First-principles data

Al2La8Sb2SeS3 in C2/m, #12 | HSE12s (remark: doubtful: it includes the strain energy of another functional's geometry) | ΔE_mix vs. P2/m La4AlSbSe2 and P2/m La4AlSbS2 1.257 meV per atom